First-principles data

HSE06 hybrid DFT run on orthorhombic Zr5CN4 (Immm, no. 71), (010) surface, 4.6 Å slab finished: work function = 2.23 eV
SCAN+rVV10 run on tetragonal Rh2NbCa (P4/mmm, no. 123), (110) surface, 11.1 Å slab finished: work function = 3.64 eV
r2SCAN meta-GGA run on Zn2Pt3, (0001) slab, thickness ≈ 11 Å, indexed as {111} in the underlying cubic cell, Rh substituted for the outermost Pt finished: work function = 5.14 eV
HSE06 hybrid DFT run on Au6Cu5 (Immm), (001) surface, 5.9 Å film (remark: doubtful) finished: work function = 4.84 eV
r2SCAN meta-GGA run on trigonal Al2CuNi3Hf2 (P3m1, no. 156), (11-20) surface, 10.2 Å slab finished: work function = 4.48 eV
r2SCAN meta-GGA run on rhombohedral Sn3P4 (R-3m, no. 166), (11-20) surface, 4.1 Å slab finished: work function = 4.71 eV
DFT (PBEsol) run on tetragonal AlCo8 (I4/mmm, no. 139), (110) surface, 10.5 Å slab finished: work function = 4.81 eV
r2SCAN meta-GGA run on CaC2-type YC2, (001) surface, 12.3 Å slab finished: work function = 4.21 eV